{"formula": "Hf1 Mn8 Zr3", "sg": "P3m1", "xc": "r2SCAN", "remark": "doubtful: it includes the strain energy of another functional's geometry", "enthalpy of mixing ΔH_mix from the P63/mmc end members ZrMn2 and HfMn2 [meV/atom]": -15.83}
{"formula": "Hf3 Mn8 Zr1", "sg": "P3m1", "xc": "PBE", "remark": "doubtful: it includes the strain energy of another functional's geometry", "enthalpy of mixing ΔH_mix from the P63/mmc end members ZrMn2 and HfMn2 [meV/atom]": 0.203}